Formula, Symmetry, Case, Functional, Remark, net spin within the atom's Voronoi cell [electrons]
zircon-type hafnium silicate, -, "Ni_Hf, charge -2, spin 1, about C2v symmetry, nucleus: Si with 4 O at 1.61 to 1.63 Å, 2.71 Å from the atom with the most spin", HSE06, -, 0.001
4H-silicon carbide, -, "(P_Si–Fᵢ) defect complex, 4H polytype, charge +1, spin 1/2, on the quasi-cubic site of Si, about C1 symmetry, nucleus: Si with 4 C at 1.83 to 1.88 Å, 1.83 Å from the atom with the most spin", r²SCAN on HSE06 geometries, this charge is never the stable one, 0.009
zinc-blende SiGe, F-43m, "Ag on Si's site, an ordered alloy, charge -2, spin 1/2, about C1 symmetry, nucleus: Si with 4 Ge at 2.40 to 2.41 Å, 6.01 Å from the atom with the most spin", PBEsol on HSE06 geometries, -, 0.035
monoclinic ZrO2, P21/c, "N on O's site next to Ti on Zr's site, charge +2, spin 1/2, on the O site with 3 Zr at a mean 2.09 Å, about C1 symmetry, nucleus: Ti with 6 O at 1.92 to 2.28 Å and 1 N at 2.02 Å, part of the defect, 2.02 Å from the atom with the most spin", r²SCAN on HSE06 geometries, -, -0.036
β-silicon nitride, -, "Tc_Si, charge -2, spin 1/2, about C1 symmetry, nucleus: Si with 4 N at 1.64 to 1.77 Å, 2.94 Å from the atom with the most spin", DD-PBE0 on HSE06 geometries, -, 0.005
HfZrO4, Pc, "W on Hf's site next to interstitial O, polar orthorhombic phase, Hf and Zr in alternate (001) planes, charge -2, spin 1, about C1 symmetry, nucleus: Zr with 8 O at 2.06 to 2.87 Å, 3.51 Å from the atom with the most spin", PBEsol on HSE06 geometries, -, 0.009
rock-salt magnesium oxide, -, "Hf_Mg, charge 0, spin 1, about C2h symmetry, nucleus: Mg with 6 O at 2.07 to 2.11 Å, 3.05 Å from the atom with the most spin, mean of 2 alike", DD-PBE0 on HSE06 geometries, -, 0.009
ZrSiO4, I41/amd, "F on O's site next to N on O's site, charge -1, spin 1/2, about Cs symmetry, nucleus: Si with 4 O at 1.61 to 1.63 Å, 3.67 Å from the atom with the most spin, mean of 2 alike", DD-PBE0 on HSE06 geometries, this charge is never the stable one, 0.005